Simulation summary

formula & symmetry & case & functional & remark & result \\
\hline
aqueous Ga-N scission with H$_{3}$PO$_{4}$ as the etching species (Ga(OH)$_{2}$(H$_{2}$O)-NHGa(OH)$_{2}$(H$_{2}$O) cluster for GaN) & - & 3 further explicit waters, etchant at 1 mol/L, a path on which the metal first binds the new group & LC-ωPBE-D3(BJ)/SMD//B3LYP-D4 & this method missed its lab check; the change with temperature is unreliable; the metal has fewer neighbors than in many solids, so may react far more easily than its film; the metal may hold too few waters; ωB97M-V's barriers on metals are below measured ones; forms with a further bridge, which can be much lower, were left out & log10 of the Eyring rate per bond in s⁻¹ (80 °C, 1 mol/L of etchant) 2.6; log10 of the Eyring rate per bond in s⁻¹ (160 °C, 1 mol/L of etchant) 4.6 \\
amorphous SiO$_{2}$ with 4.1 OH/nm² & - & tetrakis(tert-butoxo)hafnium adsorbed on a full inhibitor layer of (dimethylamino)trimethylsilane (bound by SiMe3(NMe2) + H* → SiC3H9* + C2H7N; 2.8 per nm²), less one molecule per cell,, 1.45 nm² cell & optB88-vdW//r2SCAN+rVV10 & not checked against measurements; one patch of a glass that a learned potential made; the slab has a lower form & molecular adsorption energy (negative if bound) -1.38 eV \\
P segregant at the N-terminated Mo(110)/TiN(111) coincidence interface & - & one solute atom per 0.98 nm², matched at 14:13 surface cells, rotated by 0.8°, TiN strained by 0.2% and -2.7% & r²SCAN & not checked against measurements; an idealized interface, with no sites tried inside the TiN & segregation energy from a substitutional site in bulk Mo (negative if bound) (most stable site) -0.52 eV \\
sinoite (Si$_{2}$N$_{2}$O) & - & interstitial hydrogen atom (H$_{\mathrm{i}}$), charge -1, atom: O with 2 Si at 1.61 to 1.66 Å, 2.2 Å from the defect & PBEsol ΔSCF on r2SCAN geometries & such values missed their lab check & core-level O 1s binding-energy shift (relative to the perfect crystal) -1.42 eV \\
gaseous PH2Et & - & name: ethylphosphine & PBE0-D3(BJ)//ωB97X-D3(BJ) & not checked against measurements & adiabatic ionization energy 8.65 eV \\
bixbyite In2O3 & Ia-3 & interstitial Cu, in the growth that favours it most, with chemical potentials relative to the elements of 0 eV for Cu & r2SCAN with HSE06 band edges & a lower state may be missing; not checked against measurements & formation energy with Fermi level at valence band top (charge +2) -1.59 eV; formation energy with Fermi level at valence band top (charge +1) -0.16 eV; formation energy with Fermi level in mid gap 1.02 eV \\
bare Cu(100) & - & reaction HfCl4 → HfCl3* + Cl* at a full inhibitor layer of (dimethylamino)trimethylsilane (bound by SiMe3(NMe2) → SiC5H14N* + ½ H2; 2.0 per nm²), 1.01 nm² cell, gas at 10 Pa & transition-state theory on optB88-vdW//r2SCAN+rVV10 & not checked against measurements; from a constrained structure, not a true saddle; the inhibitors move aside, over an unknown barrier; the product can fall back, so it assumes a further step that takes 1 s; the top may be a constrained point on the way into the layer; with estimated vibrations & log10 of the net rate per site in s⁻¹, ignoring competing reactions (150 °C) -2.9; log10 of the net rate per site in s⁻¹, ignoring competing reactions (250 °C) -4.6; log10 of the net rate per site in s⁻¹, ignoring competing reactions (350 °C) -5.8 \\
Al_2 on clean α-Al$_{2}$O$_{3}$(0001) & - & unreacted with the surface & HSE06+D3(BJ)//r2SCAN+rVV10 & the same calculation in r2SCAN+rVV10 missed its lab check & energy of the heaped or upright form less the flat-lying form -0.22 eV \\
diffusion of the interstitial H along the Σ13 (510)[001] symmetric tilt grain boundary in diamond-cubic Si & - & charge +1 & DD-PBE0 & not checked against measurements; no finite-size charge correction & migration barrier (along [001]) 0.85 eV; migration barrier (along [1-50]) 0.86 eV; migration barrier in the easiest direction minus the bulk's 0.39 eV \\
the gas-phase ligand exchange TiI4 + Al(CH3)3 → Ti(CH3)I3 + Al(CH3)2I & - & - & transition-state theory with Eckart tunneling on PBE0-D3(BJ)//ωB97X-D3(BJ) & not checked against measurements; one step's saddle wasn't found in DFT; overstated, as the saddle lies below the reactants & log10 of the rate constant in cm³ molecule⁻¹ s⁻¹ (100 °C, high-pressure limit) -14.1; log10 of the rate constant in cm³ molecule⁻¹ s⁻¹ (200 °C, high-pressure limit) -14.2; log10 of the rate constant in cm³ molecule⁻¹ s⁻¹ (300 °C, high-pressure limit) -14.2; log10 of the rate constant in cm³ molecule⁻¹ s⁻¹ (400 °C, high-pressure limit) -14.1 \\
the reaction CH2CH(CH2)O* → CH2CHCH2* + O* on Rh(211) & - & - & rev-vdW-DF2 & this method missed its lab check & activation barrier from the adsorbed reactant 0.31 eV \\
one In atom on free-standing monolayer h-BN with a single B vacancy & - & where it lands, in a periodic sheet of 71 atoms & HSE06+rVV10 on r2SCAN+rVV10 geometries & - & highest filled level relative to the vacuum (on the atom's side) -6.07 eV; lowest empty level relative to the vacuum (on the atom's side) -3.31 eV \\
amorphous InGaZnO4 (cooled at 3 K/ps) & - & O atom (bonded to 1 In, 1 Ga and 1 Zn; 3.97 Å from the defect) at an O vacancy holding one H (charge -1; as H on metal; the missing O was bonded to 2 In and 1 Zn; nearest metals In at 1.8 Å, In at 1.8 Å, Zn at 2.0 Å, Ga at 3.0 Å and Ga at 3.4 Å) & r²SCAN & not checked against measurements; a learned potential made the glass; metals trap two of the electrons, and in HSE06 such forms are almost never as stable as charge +1; without the cell's charged background, about 0.2 eV higher per unit of positive charge; with the core hole its sign may differ & initial-state O 1s binding-energy shift (relative to its element's mean in the defect-free film) -0.40 eV; initial-state O 1s binding-energy shift (relative to the same atom without the defect) -0.06 eV \\
the gas-phase reaction ZnMe2(PH3) → ZnMe2 + PH3 & - & - & ωB97M-V//PBE0-D3(BJ) & not checked against measurements; a ligand is only loosely held & bond dissociation enthalpy at 298 K 6.4 kJ/mol; Gibbs energy of reaction at 298 K and 1 bar -21 kJ/mol; Gibbs energy of reaction at 500 K and 1 bar -43 kJ/mol; Gibbs energy of reaction at 700 K and 1 bar -65 kJ/mol \\
CaZnSn intermetallic & P6$_{3}$mc & r2SCAN structure & r2SCAN + SOC & - & ballistic conductance per area (across the (0001) plane) 0.0537 ×10¹⁵ S/m²; ballistic conductance per area (across the (10-10) plane) 0.0799 ×10¹⁵ S/m²; ballistic conductance per area (across the (11-20) plane) 0.0810 ×10¹⁵ S/m²; ballistic conductance per area (across the (10-11) plane) 0.0750 ×10¹⁵ S/m² \\
H-H bond scission in adsorbed H$_{2}$ to give 2 H* on Mo(110) precovered by 8.9 Cl nm⁻² & - & 1.12 nm² cell & harmonic transition-state theory on rev-vdW-DF2 & this method missed its lab check on clean surfaces' barriers; the layer rearranges into a higher form than its reference, and a lower one may exist & log10 of the backward rate constant in s⁻¹ (300 °C, per site at unit coverages) 5.5 \\
amorphous TiO$_{2}$ with 4.1 OH/nm² & - & methoxo(methyl)bis(methylcyclopentadienyl)hafnium adsorbed, 1.46 nm² cell & transition-state theory on rev-vdW-DF2//r2SCAN+rVV10 & not checked against measurements; one patch of a glass that a learned potential made & Arrhenius activation energy of molecular desorption (250 °C) 1.17 eV; log10 of the rate constant of molecular desorption in s⁻¹ (150 °C) 8.0; log10 of the rate constant of molecular desorption in s⁻¹ (250 °C) 10.6; log10 of the rate constant of molecular desorption in s⁻¹ (350 °C) 12.4 \\
gaseous LaH(vinyl)2 & - & name: hydridodivinyllanthanum & PBE0-D3(BJ)//ωB97X-D3(BJ) & not checked against measurements & vertical ionization energy 8.13 eV; adiabatic ionization energy (the cation is rearranged) 4.73 eV; vertical electron affinity 0.49 eV; adiabatic electron affinity 0.57 eV; anion vertical detachment energy 0.67 eV \\
an O vacancy near the interface of amorphous HfO2 on amorphous In2O3 & - & 6.5 Å into the amorphous In2O3 from interface 1, at a site bonded to 4 In & TASK & one site in one model; one charge is only metastable; the glass itself may hold the carrier; a charge may be bound only by the small cell; a lower structure may be missing; the same calculation in HSE06 missed its lab check & transition level above valence band of amorphous In2O3 (+2/+1) 2.17 eV \\
loss of OH from gas-phase InH(OH)⁺ to form InH⁺ & - & - & ωB97M-V//ωB97X-D3(BJ) & not checked against measurements & dissociation energy at 0 K 3.35 eV \\
β-Si$_{3}$N$_{4}$(0001) with mixed NH$_{2}$ (6.0 per nm²) and NH (6.0 per nm²) termination & - & reaction N-Zr(C5H5)(NMe2)2* + NH3 → N-Zr(C5H5)(NH2)(NMe2)* + HNMe2 (co-reactant's ligand exchange; following N-H* + ZrCp(NMe2)3 → N-Zr(C5H5)(NMe2)2* + HNMe2; the grafted Zr is bonded to one NH of the surface), 1.50 nm² cell & ωB97M-V//r2SCAN+rVV10 & r2SCAN+rVV10 missed its lab check on barriers & activation barrier (from the adsorbed state) 0.85 eV; transition-state energy (relative to the separated reactants) 0.46 eV; reverse barrier (from the adsorbed products) 0.48 eV; overall barrier (largest rise from any state to a later one, desorption included) 0.85 eV \\
O-deficient site (V_O) with added F close to the a-HfO$_{2}$/a-InGaZn$_{4}$O$_{7}$ interface & - & 0.1 Å into the amorphous InGaZn4O7 from interface 2 & r²SCAN & one site in one model; a lower structure may be missing; not checked against measurements & passivation reaction energy (negative if exothermic) exchanging atoms with F2 molecules (Fermi level at mid-gap of amorphous InGaZn4O7) -3.62 eV; passivation reaction energy (negative if exothermic) from HF, releasing 1/2 H2 (Fermi level at mid-gap of amorphous InGaZn4O7) -0.80 eV \\
H-loss channel forming SbHBr⁻ in DEA to gaseous SbH$_{2}$Br & - & - & ωB97M-V//ωB97X-D3(BJ) & not checked against measurements & thermochemical threshold energy at 0 K 0.95 eV \\
4H-SiC & P6$_{3}$mc & carbon antisite on the silicon site adjacent to fluorine at the carbon position (CSi–FC), 4H polytype, charge +3, Cs symmetry & PBEsol at r2SCAN's lattice & - & mean distance from C to 3 C neighbours (for the defect's C) 1.516 Å; mean distance from F to 2 Si neighbours (for the defect's F) 1.960 Å \\
gaseous GaI3 & - & name: gallium triiodide & ωB97X-D3(BJ) & - & Ga-I distance (center to ligand) 2.440 Å; I-Ga-I angle 120 degrees \\
parallel-aligned BN homobilayer undergoing in-plane interlayer translation from Ab Bc to Ab Ca registry & - & at -2% biaxial strain, sites lettered from the bottom, anions in capitals & LDA & not checked against measurements & 2D elastic constant C11 of one layer 338.8 N/m; 2D elastic constant C12 of one layer 98.7 N/m \\
gaseous YCl3 & - & - & PBE0-D3(BJ) & - & dipole moment 0.02 D; HOMO energy -9.13 eV; computed HOMO-LUMO gap 6.29 eV; zero-point energy 7.8 kJ/mol; standard entropy at 298 K 340 J/(mol K); harmonic wavenumber of the strongest infrared band 384 cm-1 \\
zircon-type HfSiO$_{4}$ & - & H$_{\mathrm{i}}$ migration, path: the lowest for long-range travel, charge -1 & r²SCAN & not checked against measurements & migration barrier at a hydrostatic volume change of -1.5% 0.419 eV; migration barrier at a hydrostatic volume change of +1.5% 0.454 eV; migration barrier at -2% biaxial strain in the (001) plane 0.434 eV; migration barrier at +2% biaxial strain in the (001) plane 0.405 eV; migration barrier at -1% strain under uniaxial stress along [100] in the most favourable orientation 0.464 eV; migration barrier at +1% strain under uniaxial stress along [100] in the most favourable orientation 0.456 eV \\
gas-phase EI fragmentation pathway WF$_{5}$(SH) + e⁻ → [WF$_{5}$]⁺ + SH + 2e⁻ & - & - & ωB97M-V//ωB97X-D3(BJ) & not checked against measurements & thermochemical threshold energy at 0 K 11.35 eV \\
HF_ads → F_ads + H_ads on Al$_{3}$Ta(110), Al-terminated & - & - & harmonic transition-state theory on rev-vdW-DF2 & this method missed its lab check on barriers & log10 of the forward rate constant in s⁻¹ (200 °C) 11.6; log10 of the forward rate constant in s⁻¹ (300 °C) 11.6; log10 of the forward rate constant in s⁻¹ (400 °C) 11.6; log10 of the backward rate constant in s⁻¹ (300 °C, per site at unit coverages) 1.0; log10 of the reaction probability per collision from the gas (300 °C) -0.2 \\
gas-phase dissociative ionization e⁻ + Mo(SiMe3)F5 → MoF5 + SiMe3⁺ + 2 e⁻ & - & - & B2GP-PLYP-D3(BJ)//ωB97X-D3(BJ) & not checked against measurements; the neutral has a lower form & thermochemical threshold energy at 0 K 7.71 eV \\
amorphous mixed oxide of indium, gallium and zinc in the atomic proportions 3:1:2 & - & O atom (bonded to 3 In; 3.43 Å from the defect) at an O vacancy (charge +2; the missing O was bonded to 3 In and 1 Zn; nearest metals In at 2.4 Å, In at 2.5 Å, In at 2.6 Å, Zn at 2.8 Å and In at 3.5 Å) & r²SCAN & not checked against measurements; a learned potential made the glass; without the cell's charged background, about 0.2 eV higher per unit of positive charge; with the core hole its sign may differ & initial-state O 1s binding-energy shift (relative to its element's mean in the defect-free film) -0.53 eV; initial-state O 1s binding-energy shift (relative to the same atom without the defect) 0.13 eV \\